First-principles data

crystal & space group & system & functional & remark & result \\
\hline
LaMn₂NSi & Cmcm, no. 63 & - & DFT-r2SCAN & not the ground state & density of states within about 0.4 eV of the Fermi energy 0.660 states/eV per atom; spin polarization near the Fermi level 15.25 %; highest spin magnetic moment among all atomic sites 2.396 Bohr magnetons \\
N₇Ti₂Zr₅ & R3̄m, no. 166 & tungsten on the titanium site, 16.7% W & r2SCAN+SOC & - & density of states within about 0.4 eV of the Fermi energy 0.358 states/eV per atom \\
CuNi₄Ti & F4̄3m, no. 216 & silver on the copper site, 1 in 4 & DFT-PBEsol & - & density of states within about 0.4 eV of the Fermi energy 0.757 states/eV per atom \\
GaTiZn & P6₃/mmc, no. 194 & - & DFT-r2SCAN & - & density of states within about 0.4 eV of the Fermi energy 0.418 states/eV per atom \\